First-principles data

Q: What does MS-PBEl give for Mo12Pb3Rh in No. 202 (remark: doubtful: it includes the strain energy of another functional's geometry)?
A: The excess enthalpy over a mechanical mixture of Pm-3n Mo3Rh and Pm-3n Mo3Pb is -1.913 meV atom⁻¹.